Q: What does r2SCAN+rVV10 give for BiAsSe in C2/m?
A: The states at Fermi level with spin-orbit coupling is 0.017 per eV per atom.

Task: estimate the r2SCAN+rVV10 result for Bi3Sb in R3m, no. 160.
Answer: states at Fermi level with spin-orbit coupling 0.04 per eV per atom

Q: What does r2SCAN+rVV10 give for BiTlKCs in F-43m, no. 216?
A: The states at Fermi level with spin-orbit coupling is 0.19 per eV per atom.

Q: What does r2SCAN give for AuCd-type PtNb?
A: The states at Fermi level with spin-orbit coupling is 0.55 per eV per atom.

Q: What does r2SCAN+rVV10 give for CaAuBi in F-43m?
A: The states at Fermi level with spin-orbit coupling is 0.09 per eV per atom.

Q: What does r2SCAN give for Ni14TaSi in P4/mmm, no. 123?
A: The states at Fermi level with spin-orbit coupling is 0.82 per eV per atom.

Q: What does r2SCAN give for IrPdO4 in P2/m, no. 10?
A: The states at Fermi level with spin-orbit coupling is 0.23 per eV per atom.

Q: What does r2SCAN give for IrCsPoO6 in Imma, no. 74?
A: The states at Fermi level with spin-orbit coupling is 0.22 per eV per atom.